crystal	theory	remark	d(Ti–N) in the adsorbate [Å]	d(N–H) in the adsorbate [Å]
Ti(HF)(NH)F<sub>2</sub> on the mixed nitrogen/titanium-terminated TiN (100) surface	rev-vdW-DF2	some starts fell apart, so it may be short-lived	1.79	1.02